Simulation summary

[HSE06 with spin–orbit coupling] PtTiO4 (I41md, #109), n-type conduction: 600 K Seebeck coefficient when doped to 1e+18 carriers per cubic centimeter = -647 μV/K, 600 K Seebeck coefficient when doped to 1e+19 carriers per cubic centimeter = -450 μV/K, 600 K Seebeck coefficient when doped to 1e+20 carriers per cubic centimeter = -256 μV/K, 600 K Seebeck coefficient when doped to 1e+21 carriers per cubic centimeter = -101 μV/K
[HSE06 with spin–orbit coupling] K2S3 (Cmc21, #36), n-type conduction: 600 K Seebeck coefficient when doped to 1e+18 carriers per cubic centimeter = -583 μV/K, 600 K Seebeck coefficient when doped to 1e+19 carriers per cubic centimeter = -386 μV/K, 600 K Seebeck coefficient when doped to 1e+20 carriers per cubic centimeter = -198 μV/K, 600 K Seebeck coefficient when doped to 1e+21 carriers per cubic centimeter = -55 μV/K
[r2SCAN with spin–orbit coupling] Zn2PtO4 (P4322, #95), n-type conduction: 600 K Seebeck coefficient when doped to 1e+18 carriers per cubic centimeter = -668 μV/K, 600 K Seebeck coefficient when doped to 1e+19 carriers per cubic centimeter = -470 μV/K, 600 K Seebeck coefficient when doped to 1e+20 carriers per cubic centimeter = -275 μV/K, 600 K Seebeck coefficient when doped to 1e+21 carriers per cubic centimeter = -102 μV/K
[HSE06 with spin–orbit coupling] ordered ZnTe0.5Se0.5 (R3m, #160), mobile holes (h⁺): 600 K Seebeck coefficient when doped to 1e+18 carriers per cubic centimeter = 483 μV/K, 600 K Seebeck coefficient when doped to 1e+19 carriers per cubic centimeter = 290 μV/K, 600 K Seebeck coefficient when doped to 1e+20 carriers per cubic centimeter = 132 μV/K, 600 K Seebeck coefficient when doped to 1e+21 carriers per cubic centimeter = 47 μV/K
[r2SCAN with spin–orbit coupling] LiCaAlN2 (P21/c), holes: 600 K Seebeck coefficient when doped to 1e+18 carriers per cubic centimeter = 777 μV/K, 600 K Seebeck coefficient when doped to 1e+19 carriers per cubic centimeter = 578 μV/K, 600 K Seebeck coefficient when doped to 1e+20 carriers per cubic centimeter = 382 μV/K, 600 K Seebeck coefficient when doped to 1e+21 carriers per cubic centimeter = 195 μV/K
[HSE06 with spin–orbit coupling] ZnGaAlSe4 (I-4, #82), mobile holes (h⁺): 600 K Seebeck coefficient when doped to 1e+18 carriers per cubic centimeter = 666 μV/K, 600 K Seebeck coefficient when doped to 1e+19 carriers per cubic centimeter = 469 μV/K, 600 K Seebeck coefficient when doped to 1e+20 carriers per cubic centimeter = 280 μV/K, 600 K Seebeck coefficient when doped to 1e+21 carriers per cubic centimeter = 125 μV/K
[HSE06 with spin–orbit coupling] tetragonal K2SnCl6 (P4/mnc, #128), mobile holes (h⁺): 600 K Seebeck coefficient when doped to 1e+18 carriers per cubic centimeter = 789 μV/K, 600 K Seebeck coefficient when doped to 1e+19 carriers per cubic centimeter = 591 μV/K, 600 K Seebeck coefficient when doped to 1e+20 carriers per cubic centimeter = 394 μV/K, 600 K Seebeck coefficient when doped to 1e+21 carriers per cubic centimeter = 203 μV/K
[HSE06 with spin–orbit coupling] K2CdP2O7 (C2/c, #15), n-type conduction: 600 K Seebeck coefficient when doped to 1e+18 carriers per cubic centimeter = -497 μV/K, 600 K Seebeck coefficient when doped to 1e+19 carriers per cubic centimeter = -302 μV/K, 600 K Seebeck coefficient when doped to 1e+20 carriers per cubic centimeter = -127 μV/K
[HSE06 with spin–orbit coupling] SrTiTeO6 (P312, #149), mobile holes (h⁺) (remark: The holes are so heavy that they may hop rather than move in bands, which the calculation assumes): 600 K Seebeck coefficient when doped to 1e+18 carriers per cubic centimeter = 826 μV/K, 600 K Seebeck coefficient when doped to 1e+19 carriers per cubic centimeter = 628 μV/K, 600 K Seebeck coefficient when doped to 1e+20 carriers per cubic centimeter = 429 μV/K, 600 K Seebeck coefficient when doped to 1e+21 carriers per cubic centimeter = 229 μV/K
[HSE06 with spin–orbit coupling] KMnO4 (Pnma, #62), mobile holes (h⁺) (remark: The holes are so heavy that they may hop rather than move in bands, which the calculation assumes): 600 K Seebeck coefficient when doped to 1e+18 carriers per cubic centimeter = 812 μV/K, 600 K Seebeck coefficient when doped to 1e+19 carriers per cubic centimeter = 614 μV/K, 600 K Seebeck coefficient when doped to 1e+20 carriers per cubic centimeter = 415 μV/K, 600 K Seebeck coefficient when doped to 1e+21 carriers per cubic centimeter = 220 μV/K
[HSE06 with spin–orbit coupling] Cd5(BO3)3F (Cm, #8), n-type conduction: 600 K Seebeck coefficient when doped to 1e+18 carriers per cubic centimeter = -465 μV/K, 600 K Seebeck coefficient when doped to 1e+19 carriers per cubic centimeter = -270 μV/K, 600 K Seebeck coefficient when doped to 1e+20 carriers per cubic centimeter = -104 μV/K
[r2SCAN with spin–orbit coupling] Sr3SeO6 (P21/c), holes (remark: The holes are so heavy that they may hop rather than move in bands, which the calculation assumes): 600 K Seebeck coefficient when doped to 1e+18 carriers per cubic centimeter = 854 μV/K, 600 K Seebeck coefficient when doped to 1e+19 carriers per cubic centimeter = 656 μV/K, 600 K Seebeck coefficient when doped to 1e+20 carriers per cubic centimeter = 457 μV/K, 600 K Seebeck coefficient when doped to 1e+21 carriers per cubic centimeter = 261 μV/K
[HSE06 with spin–orbit coupling] Ga2SnO4 (Ama2), holes: 600 K Seebeck coefficient when doped to 1e+18 carriers per cubic centimeter = 783 μV/K, 600 K Seebeck coefficient when doped to 1e+19 carriers per cubic centimeter = 585 μV/K, 600 K Seebeck coefficient when doped to 1e+20 carriers per cubic centimeter = 386 μV/K, 600 K Seebeck coefficient when doped to 1e+21 carriers per cubic centimeter = 189 μV/K
[r2SCAN with spin–orbit coupling] half-Heusler ErAuSn (F-43m, #216), mobile holes (h⁺) (remark: The undoped crystal's own electrons and holes change the coefficient by 10 μV/K or more up to 10²⁰ per cm³ at 300 K, up to 10²⁰ at 600 K and up to 10²⁰ at 900 K, and the second set's often at heavier doping and lower temperature too. Those values, of which some even have their sign reversed, hang on the overlap, and on giving electrons and holes the same relaxation time. r2SCAN can close a real gap. In the DFT code and without spin-orbit coupling, HSE06 gives these bands a gap of 0.20 eV): 600 K Seebeck coefficient when doped to 1e+18 carriers per cubic centimeter = -39 μV/K, 600 K Seebeck coefficient when doped to 1e+19 carriers per cubic centimeter = -31 μV/K, 600 K Seebeck coefficient when doped to 1e+20 carriers per cubic centimeter = 40 μV/K, 600 K Seebeck coefficient when doped to 1e+21 carriers per cubic centimeter = 47 μV/K
[HSE06 with spin–orbit coupling] YBiO3 (C2/m, #12), n-type conduction: 600 K Seebeck coefficient when doped to 1e+18 carriers per cubic centimeter = -631 μV/K, 600 K Seebeck coefficient when doped to 1e+19 carriers per cubic centimeter = -433 μV/K, 600 K Seebeck coefficient when doped to 1e+20 carriers per cubic centimeter = -241 μV/K, 600 K Seebeck coefficient when doped to 1e+21 carriers per cubic centimeter = -92 μV/K
[r2SCAN with spin–orbit coupling] La2YScO6 (P21/c, #14), mobile holes (h⁺): 600 K Seebeck coefficient when doped to 1e+18 carriers per cubic centimeter = 805 μV/K, 600 K Seebeck coefficient when doped to 1e+19 carriers per cubic centimeter = 606 μV/K, 600 K Seebeck coefficient when doped to 1e+20 carriers per cubic centimeter = 408 μV/K, 600 K Seebeck coefficient when doped to 1e+21 carriers per cubic centimeter = 213 μV/K
[HSE06 with spin–orbit coupling] CaRh2O4 (Pnma, #62), mobile holes (h⁺) (remark: The holes are so heavy that they may hop rather than move in bands, which the calculation assumes): 600 K Seebeck coefficient when doped to 1e+18 carriers per cubic centimeter = 825 μV/K, 600 K Seebeck coefficient when doped to 1e+19 carriers per cubic centimeter = 626 μV/K, 600 K Seebeck coefficient when doped to 1e+20 carriers per cubic centimeter = 428 μV/K, 600 K Seebeck coefficient when doped to 1e+21 carriers per cubic centimeter = 233 μV/K
[r2SCAN with spin–orbit coupling] BaCaTa2O7 (Immm, #71), mobile holes (h⁺): 600 K Seebeck coefficient when doped to 1e+18 carriers per cubic centimeter = 700 μV/K, 600 K Seebeck coefficient when doped to 1e+19 carriers per cubic centimeter = 502 μV/K, 600 K Seebeck coefficient when doped to 1e+20 carriers per cubic centimeter = 302 μV/K, 600 K Seebeck coefficient when doped to 1e+21 carriers per cubic centimeter = 103 μV/K
[r2SCAN with spin–orbit coupling] Cs2HgPdCl6 (I4/mmm, #139), mobile holes (h⁺) (remark: The undoped crystal's own electrons and holes change the coefficient by 10 μV/K or more up to 10¹⁸ per cm³ at 900 K, and the second set's often at heavier doping and lower temperature too. Those values hang on the gap, and on giving electrons and holes the same relaxation time. r2SCAN usually makes a gap too narrow. HSE06 gives these bands a gap of 2.15 eV): 600 K Seebeck coefficient when doped to 1e+18 carriers per cubic centimeter = 688 μV/K, 600 K Seebeck coefficient when doped to 1e+19 carriers per cubic centimeter = 490 μV/K, 600 K Seebeck coefficient when doped to 1e+20 carriers per cubic centimeter = 295 μV/K, 600 K Seebeck coefficient when doped to 1e+21 carriers per cubic centimeter = 121 μV/K
[r2SCAN with spin–orbit coupling] K3Ta3O6(BO3)2 (P-62m, #189), mobile holes (h⁺) (remark: The holes are so heavy that they may hop rather than move in bands, which the calculation assumes): 600 K Seebeck coefficient when doped to 1e+18 carriers per cubic centimeter = 824 μV/K, 600 K Seebeck coefficient when doped to 1e+19 carriers per cubic centimeter = 626 μV/K, 600 K Seebeck coefficient when doped to 1e+20 carriers per cubic centimeter = 427 μV/K, 600 K Seebeck coefficient when doped to 1e+21 carriers per cubic centimeter = 230 μV/K
[HSE06 with spin–orbit coupling] CaPbO3 (Pnma, #62), n-type conduction: 600 K Seebeck coefficient when doped to 1e+18 carriers per cubic centimeter = -472 μV/K, 600 K Seebeck coefficient when doped to 1e+19 carriers per cubic centimeter = -277 μV/K, 600 K Seebeck coefficient when doped to 1e+20 carriers per cubic centimeter = -110 μV/K
[r2SCAN with spin–orbit coupling] tetragonal Ru2Si3 (P-4c2), holes (remark: The undoped crystal's own electrons and holes change the coefficient by 10 μV/K or more up to 10¹⁸ per cm³ at 600 K and up to 10¹⁹ at 900 K, and the second set's often at heavier doping and lower temperature too. Those values hang on the gap, and on giving electrons and holes the same relaxation time. HSE06 gives these bands a gap of 0.87 eV): 600 K Seebeck coefficient when doped to 1e+18 carriers per cubic centimeter = 428 μV/K, 600 K Seebeck coefficient when doped to 1e+19 carriers per cubic centimeter = 310 μV/K, 600 K Seebeck coefficient when doped to 1e+20 carriers per cubic centimeter = 150 μV/K, 600 K Seebeck coefficient when doped to 1e+21 carriers per cubic centimeter = 75 μV/K
[r2SCAN with spin–orbit coupling] LaMgSn2 (I-42m, #121), n-type conduction (remark: The undoped crystal's own electrons and holes change the coefficient by 10 μV/K or more up to 10²¹ per cm³ at 300 K, up to 10²¹ at 600 K and up to 10²¹ at 900 K, and the second set's often at heavier doping and lower temperature too. Those values, of which some even have their sign reversed, hang on the overlap, and on giving electrons and holes the same relaxation time. r2SCAN can close a real gap. HSE06 gives these bands no gap): 600 K Seebeck coefficient when doped to 1e+18 carriers per cubic centimeter = 9 μV/K, 600 K Seebeck coefficient when doped to 1e+19 carriers per cubic centimeter = 8 μV/K, 600 K Seebeck coefficient when doped to 1e+20 carriers per cubic centimeter = 7 μV/K, 600 K Seebeck coefficient when doped to 1e+21 carriers per cubic centimeter = -1 μV/K
[HSE06 with spin–orbit coupling] SrTiSi2O7 (Cmcm, #63), mobile holes (h⁺): 600 K Seebeck coefficient when doped to 1e+18 carriers per cubic centimeter = 715 μV/K, 600 K Seebeck coefficient when doped to 1e+19 carriers per cubic centimeter = 516 μV/K, 600 K Seebeck coefficient when doped to 1e+20 carriers per cubic centimeter = 318 μV/K, 600 K Seebeck coefficient when doped to 1e+21 carriers per cubic centimeter = 122 μV/K
[r2SCAN with spin–orbit coupling] Li4Pt3Si (R32, #155), mobile holes (h⁺) (remark: The undoped crystal's own electrons and holes change the coefficient by 10 μV/K or more up to 10²¹ per cm³ at 300 K, up to 10²¹ at 600 K and up to 10²¹ at 900 K, and the second set's often at heavier doping and lower temperature too. Those values hang on the overlap, and on giving electrons and holes the same relaxation time. HSE06 gives these bands no gap): 600 K Seebeck coefficient when doped to 1e+18 carriers per cubic centimeter = 2 μV/K, 600 K Seebeck coefficient when doped to 1e+19 carriers per cubic centimeter = 2 μV/K, 600 K Seebeck coefficient when doped to 1e+20 carriers per cubic centimeter = 2 μV/K, 600 K Seebeck coefficient when doped to 1e+21 carriers per cubic centimeter = 4 μV/K
[r2SCAN with spin–orbit coupling] SrLaCuTe2S (Cmcm, #63), mobile holes (h⁺) (remark: The undoped crystal's own electrons and holes change the coefficient by 10 μV/K or more up to 10¹⁸ per cm³ at 900 K, and the second set's often at heavier doping and lower temperature too. Those values hang on the gap, and on giving electrons and holes the same relaxation time. r2SCAN usually makes a gap too narrow. HSE06 gives these bands a gap of 1.07 eV): 600 K Seebeck coefficient when doped to 1e+18 carriers per cubic centimeter = 594 μV/K, 600 K Seebeck coefficient when doped to 1e+19 carriers per cubic centimeter = 399 μV/K, 600 K Seebeck coefficient when doped to 1e+20 carriers per cubic centimeter = 218 μV/K, 600 K Seebeck coefficient when doped to 1e+21 carriers per cubic centimeter = 87 μV/K
[HSE06 with spin–orbit coupling] α-Ta2C, mobile holes (h⁺): 600 K Seebeck coefficient when doped to 1e+18 carriers per cubic centimeter = -60 μV/K, 600 K Seebeck coefficient when doped to 1e+19 carriers per cubic centimeter = -60 μV/K, 600 K Seebeck coefficient when doped to 1e+20 carriers per cubic centimeter = -61 μV/K, 600 K Seebeck coefficient when doped to 1e+21 carriers per cubic centimeter = -55 μV/K
[r2SCAN with spin–orbit coupling] SrBiO2(NO3) (Cm, #8), mobile holes (h⁺): 600 K Seebeck coefficient when doped to 1e+18 carriers per cubic centimeter = 692 μV/K, 600 K Seebeck coefficient when doped to 1e+19 carriers per cubic centimeter = 494 μV/K, 600 K Seebeck coefficient when doped to 1e+20 carriers per cubic centimeter = 298 μV/K, 600 K Seebeck coefficient when doped to 1e+21 carriers per cubic centimeter = 120 μV/K
[r2SCAN with spin–orbit coupling] TaNiP (Pnma, #62), mobile holes (h⁺) (remark: The undoped crystal's own electrons and holes change the coefficient by 10 μV/K or more up to 10²¹ per cm³ at 300 K, up to 10²¹ at 600 K and up to 10²¹ at 900 K, and the second set's often at heavier doping and lower temperature too. Those values hang on the overlap, and on giving electrons and holes the same relaxation time. r2SCAN can close a real gap. HSE06 gives these bands no gap): 600 K Seebeck coefficient when doped to 1e+18 carriers per cubic centimeter = 13 μV/K, 600 K Seebeck coefficient when doped to 1e+19 carriers per cubic centimeter = 14 μV/K, 600 K Seebeck coefficient when doped to 1e+20 carriers per cubic centimeter = 20 μV/K, 600 K Seebeck coefficient when doped to 1e+21 carriers per cubic centimeter = 55 μV/K
[HSE06 with spin–orbit coupling] Ca2PtO4 (Cmmm), holes: 600 K Seebeck coefficient when doped to 1e+18 carriers per cubic centimeter = 719 μV/K, 600 K Seebeck coefficient when doped to 1e+19 carriers per cubic centimeter = 521 μV/K, 600 K Seebeck coefficient when doped to 1e+20 carriers per cubic centimeter = 324 μV/K, 600 K Seebeck coefficient when doped to 1e+21 carriers per cubic centimeter = 144 μV/K
[r2SCAN with spin–orbit coupling] BaIn (Cmcm, #63), mobile holes (h⁺) (remark: The undoped crystal's own electrons and holes change the coefficient by 10 μV/K or more up to 10²¹ per cm³ at 300 K, up to 10²¹ at 600 K and up to 10²¹ at 900 K, and the second set's often at heavier doping and lower temperature too. Those values, of which some even have their sign reversed, hang on the overlap, and on giving electrons and holes the same relaxation time. r2SCAN can close a real gap. HSE06 gives these bands no gap): 600 K Seebeck coefficient when doped to 1e+18 carriers per cubic centimeter = -2 μV/K, 600 K Seebeck coefficient when doped to 1e+19 carriers per cubic centimeter = -2 μV/K, 600 K Seebeck coefficient when doped to 1e+20 carriers per cubic centimeter = -1 μV/K, 600 K Seebeck coefficient when doped to 1e+21 carriers per cubic centimeter = -1 μV/K
[r2SCAN with spin–orbit coupling] SrMgGe2O6 (C2/c, #15), mobile holes (h⁺) (remark: The holes are so heavy that they may hop rather than move in bands, which the calculation assumes): 600 K Seebeck coefficient when doped to 1e+18 carriers per cubic centimeter = 823 μV/K, 600 K Seebeck coefficient when doped to 1e+19 carriers per cubic centimeter = 625 μV/K, 600 K Seebeck coefficient when doped to 1e+20 carriers per cubic centimeter = 426 μV/K, 600 K Seebeck coefficient when doped to 1e+21 carriers per cubic centimeter = 227 μV/K